First-principles data

PET-OMAD-S (machine-learned potential) run on Zr₂HgCdS₆ in R32, +1.6% (0001) biaxial strain, out-of-plane dimension fixed finished: energy relative to the unstrained cell = 7.607 meV/atom, mean in-plane stress, positive in tension = 3.368 GPa